| compound | symmetry | case | method | remark | result | measured |
|---|---|---|---|---|---|---|
| cubic SrSnO3 | Pm-3m | +3% biaxial strain in the (111) plane | AM05 | - | me* 0.17 m_e | - |
| Rh2CuNiAl2 | Cmcm | - | DFT-LDA | - | DOS near EF (about ±0.4 eV) 0.557 states/eV per atom | - |
| Be2Hg3S4Se | Imm2 | - | MACE-MPA-0 (machine-learned potential) | - | ΔEf -0.4 eV/atom | - |
| cadmium iodide | - | two-dimensional structure | r2SCAN meta-GGA | - | ΔEf -0.9 eV/atom | - |
| Ni12AlP3 | P4/mmm | +1.6% biaxial strain in the (100) plane | r2SCAN meta-GGA | - | cell volume per atom 11 Å3/atom | - |
| Ta2VO6 | P42/mnm | +2% biaxial strain in the (001) plane | HSE06 hybrid DFT | not the ground state | largest single-site spin moment (m_max) 2.132 μ_B; median energy of optical excitations 6.327 eV | - |
| NbMo2Ni | R-3m | - | PET-OMat-S (machine-learned potential) | without LO-TO splitting | maximum zone-center phonon frequency (no LO-TO splitting) 235 cm-1 | - |
| TiNbCo2Cu | Cmmm | - | r2SCAN+rVV10 | doubtful: it includes the strain energy of another functional's geometry | configurational energy (Pmc21 ordering taken as zero) 5.581 meV/atom | - |
| Li8Ga | I4/mmm | - | DFT (PBEsol) | without LO-TO splitting | maximum zone-center phonon frequency (no LO-TO splitting) 348 cm-1 | - |
| ZrTi6Sn4 | R-3m | +2% biaxial strain in the (0001) plane, other dimensions held | DFT-LDA | - | DOS near EF (about ±0.4 eV) 1.137 states/eV per atom | - |
| CrCo2PdN | P4/mmm | +1.6% uniaxial strain along [001] | r2SCAN meta-GGA | - | cell volume per atom 11 Å3/atom | - |
| antiperovskite Ca3SnO | - | +0.75% biaxial strain in the (110) plane | r2SCAN meta-GGA | - | crystal density 3.720 g cm⁻³; mean nearest-neighbor separation 2.618 Å; shortest O–neighbor distance in the first coordination shell 2.419 Å; first-shell O bond distance (max.) 2.431 Å; strain component in the direction normal to (110) -0.278 % | - |
| YLuTa2N4O2 | Fmm2 | on the lattice of LaLuTa2N4O2 | mBEEF | - | me* 0.50 m_e | - |
| Ti3TaZn2C2 | P3m1 | - | r2SCAN meta-GGA | - | ΔEf -0.6 eV/atom | - |
| HfAuSiAs | P4/nmm | - | MACE-MPA-0 (machine-learned potential) | - | ΔEf -0.4 eV/atom | - |
| In4BAs3Sb2 | R3m | - | PBEsol+D3 | doubtful: it includes the strain energy of another functional's geometry | ΔEf 0.1 eV/atom | - |
| ScYSe3 | P21/m | - | DFT-LDA | - | me* 0.74 m_e | - |
| B4P3As | Amm2 | - | r2SCAN meta-GGA | - | cell volume per atom 12 Å3/atom | - |
| RhPdAs | P4/nmm | +1.6% uniaxial strain along [100], other dimensions held | r2SCAN meta-GGA | - | mean nearest-neighbor separation 2.416 Å; shortest Pd–neighbor distance in the first coordination shell 2.403 Å; first-shell Pd bond distance (max.) 2.403 Å | - |
| Zr3MoSe2Te6 | P2/m | - | DFT-LDA | - | calculated VBM–CBM gap 0.0 eV | - |
| Ti2VIr2CoAl2 | I222 | - | r2SCAN meta-GGA | - | crystal density 9.566 g cm⁻³; mean nearest-neighbor separation 2.590 Å; lattice parameter a 6.018 Å; b lattice parameter 6.103 Å; c 12.17 Å | - |
| Hf4ZrS5Se5 | P3m1 | - | rVV10 | - | ΔEf -1.5 eV/atom | - |
| NbW3Ni4Ge4 | Pm | +0.75% biaxial strain in the (001) plane | HSE06 hybrid DFT | - | calculated VBM–CBM gap 0.0 eV | - |
| zinc telluride | P6422 | -2.4% biaxial strain in the (11-20) plane | HLE17 | - | reciprocal of the direction-averaged inverse hole effective mass 0.186 m_e | unstrained ZnTe (zincblende, F-43m): hole mass 0.65 m_e |
| Ag3CrF7 | Cm | - | DFT (PBEsol) | - | ΔEf -1.6 eV/atom | - |
| Fe5Co2Pt | R3m | +4.5% biaxial strain in the (0001) plane | r2SCAN meta-GGA | - | DOS near EF (about ±0.2 eV) 0.596 states/eV per atom; near-EF spin polarization -52.62 %; largest single-site spin moment (m_max) 3.144 μ_B; strain energy 56.24 meV/atom; mean in-plane stress (negative in compression) 15.37 GPa | - |
| Ba3Mg2Cu2Bi4 | P-3m1 | +2% biaxial strain in the (0001) plane | B1WC | doubtful: the run may have ended in a false, metastable or unconverged electronic or spin state | calculated lowest direct bandgap 0.302 eV | - |
| LaLi5 | F-43m | - | HSE06 hybrid DFT | - | cell volume per atom 23 Å3/atom | - |
| titanium ditelluride | Pa-3 | - | HSE03 | - | largest single-site spin moment (m_max) 1.446 μ_B | - |
| CsMg3ZnPAs2 | Pmm2 | -1.5% biaxial strain in the (010) plane | MACE-MPA-0+D3(BJ) (machine-learned potential) | - | cell volume per atom 24 Å3/atom | - |
| Cu6ZnO8 | Fm-3m | -1% uniaxial strain along [111] | r2SCAN meta-GGA | - | DOS near EF (about ±0.4 eV) 0.457 states/eV per atom; strain energy 0.481 meV/atom; uniaxial stress (tension positive) -0.837 GPa | - |
| Ga4In3N7 | R3m | - | HSE06 hybrid DFT | - | bulk modulus B0 168 GPa | - |